| compound | symmetry | system | functional | density of states N(E) averaged over approximately EF ± 0.4 eV [states/eV per atom] | spin polarization near EF [%] | total spin magnetic moment of the cell [μB] | max. atomic spin moment ms [μB] |
|---|---|---|---|---|---|---|---|
| Co4Ir2TaTi | P4mm | Ir-site Fe, 1-in-8 replacement | PBEsol | 1.066 | -1.82 | 1.272 | 1.549 |